Computed values

amorphous Si<sub>3</sub>N<sub>4</sub> surface with 4.3 NH<sub>2</sub> nm⁻² and 4.3 NH nm⁻², reaction N-H* + Hf(NMe2)4 → N-Hf(NMe2)3* + HNMe2 (Hf(NMe2)4 = tetrakis(dimethylamido)hafnium) at a full inhibitor layer of pinacolborane (bound by HBpin + H* → BC6H12O2* + H2; 1.7 per nm²), less one molecule per cell,, 1.16 nm² cell, gas at 10 Pa; transition-state theory on r2SCAN+rVV10 (remark: not checked against measurements; crowded by its periodic images; its edge-sharing tetrahedra may be unusually reactive; one patch of a glass that a learned potential made; the slab has a lower form; with estimated vibrations); Arrhenius activation energy of the reaction from the adsorbed state (250 °C) 0.21 eV; log10 of the prefactor of the reaction from the adsorbed state in s⁻¹ (250 °C) 13.1; log10 of the rate constant of the reaction from the adsorbed state in s⁻¹ (250 °C) 11.1
bare Cu(100), reaction Ru(tmm)(CO)3 → Ru(tmm)(CO)2* + CO* (Ru(tmm)(CO)3 = tricarbonyl(trimethylenemethane)ruthenium), 1.01 nm² cell, gas at 10 Pa; transition-state theory on r2SCAN+rVV10 (remark: this method missed its lab check on sticking probabilities; a higher saddle may lie on the way; the adsorbed molecule has a nearly broken bond); Arrhenius activation energy of the reaction from the adsorbed state (250 °C) 0.84 eV; log10 of the prefactor of the reaction from the adsorbed state in s⁻¹ (250 °C) 12.6; log10 of the rate constant of the reaction from the adsorbed state in s⁻¹ (250 °C) 4.6; log10 of the forward rate per site in s⁻¹, ignoring the reverse reaction (250 °C) 4.0
clean Ru(0001), reaction Ir(MeCp)(chd) → C12H14Ir* + H* (by C-H scission; Ir(MeCp)(chd) = (1,3-cyclohexadiene)(methylcyclopentadienyl)iridium), 1.01 nm² cell, gas at 10 Pa; transition-state theory on optB88-vdW//r2SCAN+rVV10 (remark: r2SCAN+rVV10 missed its lab check on sticking probabilities; a higher saddle may lie on the way; crowded by its periodic images; the adsorbed molecule has a nearly broken bond; with estimated vibrations); Arrhenius activation energy of the reaction from the adsorbed state (250 °C) 0.97 eV; log10 of the rate constant of the reaction from the adsorbed state in s⁻¹ (250 °C) 4.9
wz-CoO(0001) with 5.7 bridging OH nm⁻², as a model of the native oxide on cobalt, reaction Mo(cht)(CO)3 → C10H7MoO3* + H* (by C-H scission, and then H2O leaves to the gas, taking the surface's OH with it; Mo(cht)(CO)3 = tricarbonyl(cycloheptatriene)molybdenum), 1.40 nm² cell, gas at 10 Pa; transition-state theory on rev-vdW-DF2//r2SCAN+rVV10 (remark: this method missed its lab check on sticking probabilities; a lower path may exist; includes a rearrangement of the surface; the adsorbed molecule has a nearly broken bond; this method nearly closes the oxide's gap); Arrhenius activation energy of the reaction from the adsorbed state (250 °C) 1.29 eV; log10 of the rate constant of the reaction from the adsorbed state in s⁻¹ (250 °C) -0.1
amorphous Al2O3 with 7.2 OH per nm², reaction O-H* + MoCl5 → O-MoCl4* + HCl at a full inhibitor layer of acetylacetone (enol) (bound by Hacac + OH* → C5H7O2* + H2O; 3.6 per nm²), less one molecule per cell,, 1.11 nm² cell, gas at 10 Pa; transition-state theory on rev-vdW-DF2//r2SCAN+rVV10 (remark: not checked against measurements; from a constrained structure, not a true saddle; one patch of a glass that a learned potential made; the slab has a lower form; the top may be a constrained point on the way into the layer; with estimated vibrations); Arrhenius activation energy of the reaction from the adsorbed state (400 °C) 0.40 eV; log10 of the rate constant of the reaction from the adsorbed state in s⁻¹ (400 °C) 9.0; log10 of the reaction probability per collision (400 °C) -3.9
a-SiO<sub>2</sub> with an OH site density of 4.1 sites/nm², reaction O-H* + Mo(MeCp)(CO)2(NO) → O-Mo(CO)2(NO)* + MeCpH (Mo(MeCp)(CO)2(NO) = dicarbonyl(methylcyclopentadienyl)(nitrosyl)molybdenum) at a full inhibitor layer of bis(dimethylamino)dimethylsilane (bound by SiMe2(NMe2)2 + H* → SiC4H12N* + C2H7N; 2.1 per nm²), 1.45 nm² cell, gas at 10 Pa; transition-state theory on ωB97M-V//r2SCAN+rVV10 (remark: not checked against measurements; from a constrained structure, not a true saddle; one patch of a glass that a learned potential made; the slab has a lower form; with estimated vibrations); Arrhenius activation energy of the reaction from the adsorbed state (250 °C) 1.77 eV; log10 of the rate constant of the reaction from the adsorbed state in s⁻¹ (250 °C) -4.2; log10 of the reverse rate constant in s⁻¹ (250 °C) 3.6; log10 of the reaction probability per collision (250 °C) -15.0
amorphous Si<sub>2</sub>N<sub>2</sub>O surface model with NH<sub>2</sub>, OH and NH groups at respective areal densities of 1.7, 3.4 and 3.4 nm⁻², reaction O-H* + Hf(MeCp)2Me(OMe) → O-Hf(MeCp)2Me* + MeOH (Hf(MeCp)2Me(OMe) = methoxo(methyl)bis(methylcyclopentadienyl)hafnium), 1.18 nm² cell, gas at 10 Pa; transition-state theory on r2SCAN+rVV10 (remark: this method missed its lab check on sticking probabilities; its edge-sharing tetrahedra may be unusually reactive; one patch of a glass that a learned potential made; the slab has a lower form); Arrhenius activation energy of the reaction from the adsorbed state (250 °C) 0.55 eV; log10 of the prefactor of the reaction from the adsorbed state in s⁻¹ (250 °C) 11.1; log10 of the rate constant of the reaction from the adsorbed state in s⁻¹ (250 °C) 5.8; log10 of the reverse rate constant in s⁻¹ (250 °C) 12.7; log10 of the reaction probability per collision (250 °C) -3.1
TiN(111), with a full layer of NH in the places of the next N, reaction N-H* + Hf(NEtMe)4 → N-Hf(NEtMe)3* + HNEtMe (Hf(NEtMe)4 = tetrakis(ethylmethylamido)hafnium), 1.47 nm² cell, gas at 10 Pa; transition-state theory on r2SCAN+rVV10 (remark: this method missed its lab check on sticking probabilities; from a constrained structure, not a true saddle; with estimated vibrations); Arrhenius activation energy of the reaction from the adsorbed state (250 °C) 1.12 eV; log10 of the prefactor of the reaction from the adsorbed state in s⁻¹ (250 °C) 8.7; log10 of the rate constant of the reaction from the adsorbed state in s⁻¹ (250 °C) -2.1; log10 of the reaction probability per collision (250 °C) -13.1
hydroxylated (-111) surface of monoclinic ZrO<sub>2</sub>, with 4.5 bridging OH groups per nm², reaction Ru(C6H6)(chd) → Ru(C6H6)* + chd (Ru(C6H6)(chd) = (benzene)(1,3-cyclohexadiene)ruthenium), 1.33 nm² cell, gas at 10 Pa; transition-state theory on ωB97M-V//r2SCAN+rVV10 (remark: r2SCAN+rVV10 missed its lab check on sticking probabilities; a lower path may exist); Arrhenius activation energy of the reaction from the adsorbed state (250 °C) 2.15 eV; log10 of the rate constant of the reaction from the adsorbed state in s⁻¹ (250 °C) -7.8; log10 of the reverse rate constant in s⁻¹ (250 °C) 4.8; log10 of the reaction probability per collision (250 °C) -16.3
0.50 ML O/W(110) in the (2×1) phase (3-fold hollow sites), reaction [C4H9S]* + HfCl4 → Cl* + [C4H9S]HfCl3 at a full inhibitor layer of butanethiol (bound by BuSH → C4H9S* + ½ H2; 5.3 per nm²), 1.70 nm² cell, gas at 10 Pa; transition-state theory on rev-vdW-DF2//r2SCAN+rVV10 (remark: not checked against measurements; from a constrained structure, not a true saddle; with estimated vibrations); Arrhenius activation energy of the reaction from the adsorbed state (250 °C) 4.38 eV; log10 of the rate constant of the reaction from the adsorbed state in s⁻¹ (250 °C) -29.9; log10 of the reaction probability per collision (250 °C) -44.3
clean, unfunctionalized surface of amorphous HfO<sub>2</sub>, reaction Ru(tmm)(CO)3 → Ru(tmm)(CO)2* + CO (Ru(tmm)(CO)3 = tricarbonyl(trimethylenemethane)ruthenium) at a full inhibitor layer of (dimethylamino)trimethylsilane (bound by SiMe3(NMe2) → SiC3H9* + C2H6N*; 0.8 per nm²), 1.19 nm² cell, gas at 10 Pa; transition-state theory on r2SCAN+rVV10 (remark: not checked against measurements; one patch of a glass that a learned potential made; with estimated vibrations); Arrhenius activation energy of the reaction from the adsorbed state (250 °C) 1.68 eV; log10 of the prefactor of the reaction from the adsorbed state in s⁻¹ (250 °C) 13.1; log10 of the rate constant of the reaction from the adsorbed state in s⁻¹ (250 °C) -3.1; log10 of the reverse rate constant in s⁻¹ (250 °C) 7.7; Arrhenius activation energy of desorption of the gaseous product (250 °C) 0.23 eV; log10 of the prefactor of desorption of the gaseous product in s⁻¹ (250 °C) 15.0
disordered RuO<sub>2</sub> on Ru(0001) with an OH density of 3.8 nm⁻² (ruthenium native-oxide model), reaction [C4H9S]* + MoCl5 → Cl* + [C4H9S]MoCl4 at a full inhibitor layer of butanethiol (bound by BuSH + OH* → C4H9S* + H2O; 3.8 per nm²), 1.57 nm² cell, gas at 10 Pa; transition-state theory on rev-vdW-DF2//r2SCAN+rVV10 (remark: not checked against measurements; an unconfirmed saddle; its electronic state is in doubt; one patch of a glass that a learned potential made; the adsorbed precursor is ionized, so this holds only at about one per cell; with estimated vibrations); Arrhenius activation energy of the reaction from the adsorbed state (400 °C) 0.30 eV; log10 of the rate constant of the reaction from the adsorbed state in s⁻¹ (400 °C) 8.8
uncovered WC(0001) terminated by W, reaction Hf(NMe2)4 → C8H23HfN4* + H* (by C-H scission; Hf(NMe2)4 = tetrakis(dimethylamido)hafnium) at a full inhibitor layer of (dimethylamino)trimethylsilane (bound by SiMe3(NMe2) → SiC4H12N* + CH3*; 1.1 per nm²), 0.88 nm² cell, gas at 10 Pa; transition-state theory on rev-vdW-DF2//r2SCAN+rVV10 (remark: not checked against measurements; from a constrained structure, not a true saddle; with estimated vibrations); Arrhenius activation energy of the reaction from the adsorbed state (250 °C) 0.46 eV; log10 of the rate constant of the reaction from the adsorbed state in s⁻¹ (250 °C) 3.9; log10 of the reaction probability per collision (250 °C) -7.8
clean Pt(111), reaction Ru(tmm)(CO)3 → Ru(tmm)(CO)2* + CO* (Ru(tmm)(CO)3 = tricarbonyl(trimethylenemethane)ruthenium) at a full inhibitor layer of 3-hexyne (bound by hexyne → C6H9* + ½ H2; 3.0 per nm²), 1.67 nm² cell, gas at 10 Pa; transition-state theory on rev-vdW-DF2//r2SCAN+rVV10 (remark: not checked against measurements; a higher saddle may lie on the way; a surface atom is drawn up, over an unknown barrier; an unconfirmed saddle; the inhibitors move aside, over an unknown barrier; with estimated vibrations); Arrhenius activation energy of the reaction from the adsorbed state (250 °C) 2.77 eV; log10 of the rate constant of the reaction from the adsorbed state in s⁻¹ (250 °C) -14.9; log10 of the reverse rate constant in s⁻¹ (250 °C) 3.3; log10 of the forward rate per site in s⁻¹, ignoring the reverse reaction (250 °C) -24.2
amorphous WO<sub>3</sub> with 4.1 OH·nm⁻² representing the native oxide on tungsten, following the surface reaction O-H* + MoOCl<sub>4</sub> → O-MoOCl<sub>3</sub>* + HCl, reaction MoOCl3* + H2 → MoHOCl2* + HCl, 1.46 nm² cell, gas at 10 Pa; transition-state theory on rev-vdW-DF2//r2SCAN+rVV10 (remark: not checked against measurements; one patch of a glass that a learned potential made; the precursor's own reaction is doubtful; the reference surface relaxed to a lower form); Arrhenius activation energy of the reaction from the adsorbed state (250 °C) 1.33 eV; log10 of the rate constant of the reaction from the adsorbed state in s⁻¹ (250 °C) -2.6; log10 of the reverse rate constant in s⁻¹ (250 °C) 7.5; Arrhenius activation energy of desorption of the gaseous product (250 °C) 0.21 eV; log10 of the rate constant of desorption of the gaseous product in s⁻¹ (250 °C) 12.4; log10 of the reaction probability per collision (250 °C) -15.4
wurtzite-phase ZnO(0001) hydroxylated to a coverage of 5.6 bridge-bonded OH per nm², reaction [C4H9S]* + HfCl4 → Cl* + [C4H9S]HfCl3* at a full inhibitor layer of butanethiol (bound by BuSH + OH* → C4H9S* + H2O; 5.5 per nm²), 1.44 nm² cell, gas at 10 Pa; transition-state theory on HSE06-D3(BJ)//r2SCAN+rVV10 (remark: not checked against measurements; from a constrained structure, not a true saddle; the polar slab has an unscreened field; the top may be a constrained point on the way into the layer; the top of the way in, as none of the reaction's own was located; with estimated vibrations); Arrhenius activation energy of the reaction from the adsorbed state (250 °C) 2.12 eV; log10 of the rate constant of the reaction from the adsorbed state in s⁻¹ (250 °C) -8.8; log10 of the forward rate per site in s⁻¹, ignoring the reverse reaction (250 °C) -18.4
H/Si<sub>0.5</sub>Ge<sub>0.5</sub>(100)-(2×1) (two H per dimer, one on each atom), reaction Ge-H* + Si3H8 → Ge-SiH(SiH3)2* + H2, 1.22 nm² cell, gas at 10 Pa; transition-state theory on optB88-vdW//r2SCAN+rVV10 (remark: r2SCAN+rVV10 missed its lab check on sticking probabilities; one random arrangement of the alloy); Arrhenius activation energy of the reaction from the adsorbed state (250 °C) 1.68 eV; log10 of the rate constant of the reaction from the adsorbed state in s⁻¹ (250 °C) -3.6; log10 of the reverse rate constant in s⁻¹ (250 °C) -8.9; log10 of the reaction probability per collision (250 °C) -15.8
native oxide of molybdenum, modeled as amorphous MoO<sub>3</sub> with 4.1 OH per nm², reaction RuCp2 → C10H9Ru* + H* (by C-H scission, and then H2O leaves to the gas, taking the surface's OH with it; RuCp2 = bis(cyclopentadienyl)ruthenium), 1.46 nm² cell, gas at 10 Pa; transition-state theory on r2SCAN+rVV10 (remark: this method missed its lab check on sticking probabilities; a lower path may exist; a spin crossing wasn't calculated; a structure isn't fully relaxed; an electron probably moves on adsorption; from a constrained structure, not a true saddle; its electronic state is in doubt; one patch of a glass that a learned potential made; the adsorbed molecule is an ion; the path was followed in a higher electronic state; with estimated vibrations); Arrhenius activation energy of the reaction from the adsorbed state (250 °C) 1.48 eV; log10 of the prefactor of the reaction from the adsorbed state in s⁻¹ (250 °C) 12.1; log10 of the rate constant of the reaction from the adsorbed state in s⁻¹ (250 °C) -2.2
bare Ge(100), with buckled dimers (p(2×2)), reaction Si2H6 → SiH2(SiH3)* + H*, 1.28 nm² cell, gas at 10 Pa; transition-state theory on HSE06-D3(BJ)//r2SCAN+rVV10 (remark: r2SCAN+rVV10 missed its lab check on sticking probabilities; a lower path may exist); Arrhenius activation energy of the reaction from the adsorbed state (250 °C) 0.53 eV; log10 of the rate constant of the reaction from the adsorbed state in s⁻¹ (250 °C) 6.3; log10 of the reverse rate constant in s⁻¹ (250 °C) -2.0; log10 of the forward rate per site in s⁻¹, ignoring the reverse reaction (250 °C) 1.4
bare Co(0001), reaction [C3H9O3Si]* + HfCl4 → Cl* + [C3H9O3Si]HfCl3* at a full inhibitor layer of trimethoxy(propyl)silane (bound by Si(nPr)(OMe)3 → SiC6H15O3* + ½ H2; 1.4 per nm²), less one molecule per cell,, 1.47 nm² cell, gas at 10 Pa; transition-state theory on rev-vdW-DF2//r2SCAN+rVV10 (remark: not checked against measurements; a higher saddle may lie on the way; from a constrained structure, not a true saddle; with estimated vibrations); Arrhenius activation energy of the reaction from the adsorbed state (250 °C) 0.03 eV; log10 of the rate constant of the reaction from the adsorbed state in s⁻¹ (250 °C) 12.9; log10 of the reverse rate constant in s⁻¹ (250 °C) 8.5; log10 of the reaction probability per collision (250 °C) 0.0
bare Mo(110), reaction MoO2Cl2 → MoOCl2* + O* at a full inhibitor layer of hexanethiol (bound by HexSH → C6H13S* + ½ H2; 5.9 per nm²), less one molecule per cell,, 1.54 nm² cell, gas at 10 Pa; transition-state theory on rev-vdW-DF2//r2SCAN+rVV10 (remark: not checked against measurements; from a constrained structure, not a true saddle; the adsorbed precursor is ionized, so this holds only at about one per cell; the inhibitors move aside, over an unknown barrier; the reference layer relaxed to a lower form; the top may be a constrained point on the way into the layer; with estimated vibrations); Arrhenius activation energy of the reaction from the adsorbed state (400 °C) 0.66 eV; log10 of the rate constant of the reaction from the adsorbed state in s⁻¹ (400 °C) 7.2
bare C54 TiSi<sub>2</sub>(001) surface, reaction [C2H5O]* + MoCl5 → Cl* + [C2H5O]MoCl4 at a full inhibitor layer of ethanol (bound by EtOH → C2H5O* + H*; 5.1 per nm²), 1.57 nm² cell, gas at 10 Pa; transition-state theory on optB88-vdW//r2SCAN+rVV10 (remark: not checked against measurements; an unconfirmed saddle; the adsorbed precursor is ionized, so this holds only at about one per cell; the slab has a lower form; with estimated vibrations); Arrhenius activation energy of the reaction from the adsorbed state (400 °C) 0.82 eV; log10 of the rate constant of the reaction from the adsorbed state in s⁻¹ (400 °C) 4.5
Si(100)-(2×1), with one H on each dimer atom, reaction Si-H* + MoO2Cl2 → Si-MoO2Cl* + HCl (with one of its O inserted into a bond of the surface), 1.18 nm² cell, gas at 10 Pa; transition-state theory on HSE06-D3(BJ)//r2SCAN+rVV10 (remark: r2SCAN+rVV10 missed its lab check on sticking probabilities; a lower, reacted state exists; a spin crossing wasn't calculated; a structure isn't fully relaxed; other bonds change too; the saddle may be that of another motion; with estimated vibrations); Arrhenius activation energy of the reaction from the adsorbed state (250 °C) 1.06 eV; log10 of the rate constant of the reaction from the adsorbed state in s⁻¹ (250 °C) 2.7; log10 of the reverse rate constant in s⁻¹ (250 °C) 4.2; log10 of the reaction probability per collision (250 °C) -8.7
NiAl (110), bare, reaction MoO2Cl2 → MoO2Cl* + Cl* at a full inhibitor layer of butanethiol (bound by BuSH → C4H9S* + ½ H2; 6.5 per nm²), 0.92 nm² cell, gas at 10 Pa; transition-state theory on optB88-vdW//r2SCAN+rVV10 (remark: not checked against measurements; an inhibitor lifts off the surface, over an unknown barrier; from a constrained structure, not a true saddle; includes a rearrangement of the surface; the inhibitors move aside, over an unknown barrier; the top may be a constrained point on the way into the layer; with estimated vibrations); Arrhenius activation energy of the reaction from the adsorbed state (400 °C) 1.05 eV; log10 of the rate constant of the reaction from the adsorbed state in s⁻¹ (400 °C) 3.4; log10 of the forward rate per site in s⁻¹, ignoring the reverse reaction (400 °C) -4.8
OH-terminated amorphous TiO<sub>2</sub> (4.1 OH per nm²) carrying O-Ru(C<sub>5</sub>H<sub>5</sub>)* formed via O-H* + RuCp2 → O-Ru(C<sub>5</sub>H<sub>5</sub>)* + CpH, reaction Ru(C5H5)* + H2 → RuH(C5H5)* + H* (with that H on an atom that held the fragment), 1.46 nm² cell, gas at 10 Pa; transition-state theory on r2SCAN+rVV10 (remark: not checked against measurements; a lower path may exist; includes a rearrangement of the surface; one patch of a glass that a learned potential made); Arrhenius activation energy of the reaction from the adsorbed state (250 °C) 1.04 eV; log10 of the prefactor of the reaction from the adsorbed state in s⁻¹ (250 °C) 12.9; log10 of the rate constant of the reaction from the adsorbed state in s⁻¹ (250 °C) 2.8; log10 of the forward rate per site in s⁻¹, ignoring the reverse reaction (250 °C) -4.5